The (0001) face of intermetallic Sc2Hf2Co3 in R-3m (14.0 Å film) was studied in DFT-r2SCAN, where its mean distance to the nearest neighbour equals 2.571 Å, its distance between the film's outermost nuclei equals 12.15 Å and its shortest distance between two atoms equals 2.496 Å.

Fe(Au) in intermetallic Pt3Au in Pm-3m (1 in 8) was studied in DFT-PBEsol, where its density of states within about 0.4 eV of the Fermi level equals 1.021 states/eV per atom, its spin polarisation near the Fermi level equals -6.73 %, its net spin moment of the cell equals 4.742 μB and its largest spin moment on one atom equals 3.250 μB.

Within revTPSS, In substituting for Pt (next to 6 Se) in PtSeTe in C2/m (25% In) is found to have a density of states within about 0.4 eV of the Fermi level of 0.317 states/eV per atom.

Within DFT-PBEsol, the (001) surface of IrPTe in P21/c (6.0 Å film) is found to have a work function of 4.74 eV.

Na substituting for Cr in C15 NbCr2 in Fd-3m (1 in 16) was studied in DFT (LDA), where its density of states within about 0.4 eV of the Fermi level equals 0.990 states/eV per atom.

Within DFT-PBEsol, P substituting for C (next to 3 Mo and 1 Si) in MoSi2C3 in P63mc (1 in 24) is found to have a substitution energy of -0.34 eV.

The (1 1 0) face of intermetallic CaYPt2 in P4/mmm (4.9 Å film) was studied in MS-PBEl (remark: doubtful: it includes the strain energy of another functional's geometry), where its surface energy equals 0.88 J/m2.

Within rVV10, a neutral Pt vacancy (next to 4 S and 2 Se) in Pt2S2SeTe in P2/m (24-atom cell) is found to have a density of states within about 0.4 eV of the Fermi level of 0.402 states/eV per atom.

Within BEEF-vdW, the (001) surface of CaPtGa2 in Cmcm (13.8 Å film) (remark: doubtful: it includes the strain energy of another functional's geometry) is found to have a surface energy of 0.96 J/m2.

Pb(Si) (site 5 of 8) in Si8Ge3Sn5 in P1 (1 in 16) was studied in DFT-HSE06, where its theoretical widest gap near the Fermi level equals 0.591 eV and its theoretical gap between filled and empty levels equals 0.591 eV.

Se(C) (next to 3 Nb and 3 Ti) in TiNb3C2N2 in R3m (1 in 8) was studied in OFR2 (remark: doubtful: it includes the strain energy of another functional's geometry), where its substitution energy equals 2.54 eV.

The (1 1 0) face of intermetallic TiCo3Al2 in P4/mmm (8.2 Å film) was studied in DFT-PBEsol, where its density of states within about 0.2 eV of the Fermi level equals 0.596 states/eV per atom and its largest spin moment on one atom equals 0.000 μB.

V(Pt)^× (site 3 of 4) in SrPt4ZnSb (strontium platinum zinc antimonide) in P-1 (42-atom cell) was studied in r²SCAN+SOC, where its density of states within about 0.4 eV of the Fermi level equals 0.356 states/eV per atom.

Sr2Ir2GaSi (strontium iridium gallium silicide) in P4mm was studied in BEEF-vdW, where its density of states within about 0.4 eV of the Fermi level equals 0.487 states/eV per atom.

Within PET-OMat-S (machine-learned potential), Ag4Cd2Ge2SeSTe6 in Pm is found to have a bulk modulus of 38 GPa.

intermetallic Zr3CoNi2Al3 in P-62m was studied in PET-OMat-S (machine-learned potential), where its bulk modulus equals 132 GPa.

Within DFT-PBEsol, Al5In3 in Amm2 is found to have a density of states within about 0.4 eV of the Fermi level of 0.435 states/eV per atom.

Within DFT-HSE06, the (110) surface of Cs2LiFeCl6 in Fm-3m (14.1 Å film) (remark: not the ground state) is found to have a surface energy of 0.14 J/m2.

Within SevenNet-0 (machine-learned potential), V(Y)^× (next to 4 Se and 2 Si) in Y2SiSe in P4/mmm (32-atom cell, from the pure elements) is found to have a defect formation energy of 3.56 eV.

A sheet of Bi5SbS2Te7 in Cm (2 layers) was studied in rVV10, where its electron affinity equals 4.81 eV.

Co(Mo)^× in intermetallic MoCo2Al in Fm-3m (32-atom cell, from the pure elements) was studied in PET-OMat-S (machine-learned potential), where its defect formation energy equals -0.08 eV.

Cu4ZnCdO8 (copper zinc cadmium oxide) in F-43m was studied in DFT-PBEsol, where its energy of formation equals -0.67 eV/atom.

Within DFT (LDA), Sn substituting for In in ZrNi4In in F-43m (25% Sn) is found to have a density of states within about 0.4 eV of the Fermi level of 0.870 states/eV per atom.

Within DFT-r2SCAN, WC-type MoN is found to have a density of states within about 0.4 eV of the Fermi level of 0.557 states/eV per atom.